First-principles data

compound; symmetry; case; theory; remark; result; measured
rock salt BaS; -; -; HSE06@PBE; -; calculated lowest direct bandgap 3.246 eV; smallest direct gap = 3.94 eV (NaCl type, single crystal, 2 K, direct gap at X point)
monoclinic ZnCdBi4O12; Pm; +1.6% biaxial strain parallel to (100); GGA-PBE; doubtful: the gap is so narrow that the bands may be crossed or inverted; calculated lowest direct bandgap 0.040 eV; -
tetragonal ScGa2AlN4; P-42m; -0.5% biaxial strain parallel to (001); GGA-PBEsol; -; "unit-cell parameter a 4.556 Å; unit-cell edge length c 4.544 Å; ρ 4.707 g cm⁻³; average nearest-neighbour interatomic distance 1.940 Å; shortest N nearest-neighbour distance 1.908 Å; longest N bond length in the first coordination shell 2.052 Å"; -
tetragonal H2O; P42nm; under uniaxial strain of +3.6% in the [001] direction; rev-vdW-DF2; -; "reciprocal of the direction-averaged inverse hole effective mass 2.370 m_e; strain energy per atom 0.414 meV atom⁻¹; axial stress under uniaxial loading (tensile positive) 0.775 GPa"; -
ε-Mn4N; -; -; r²SCAN; doubtful; E_form -0.21 eV per atom; formation enthalpy = -130.5 kJ/mol (298 K)
tetragonal TiCo2Al2; I4/mmm; -; GGA-PBE; -; net spin moment 0.51 μ_B/atom; -
Ge2Ga2Te5; P-3m1; +1.6% biaxial strain in the (0001) plane, other dimensions held; GGA-PBEsol; doubtful; electronic DOS in a window of about ±0.2 eV centered on the Fermi energy 0.364 states/eV per atom; -
tetragonal YNbO4; P-4m2; -; SCAN; doubtful; me* 0.70 m_e; -
tetragonal Fe2PBr; P4mm; in the ferromagnetic phase; LDA (VWN); -; net spin moment 1.06 μ_B/atom; -
rhombohedral In2Ga2AlN5; R3m; under uniaxial strain of +1% in the [11-20] direction; DFT-LDA; -; "strain energy per atom 0.967 meV atom⁻¹; axial stress under uniaxial loading (tensile positive) 3.137 GPa"; -
rhombohedral Ta5Al2C3; R-3m; -; GGA-PBE; -; average volume per atom 13.8 Å3/atom; -
orthorhombic WVC2; Pmm2; -0.75% biaxial strain parallel to (100); PET-MAD-S 1.6 (machine-learned potential); -; average volume per atom 9.7 Å3/atom; -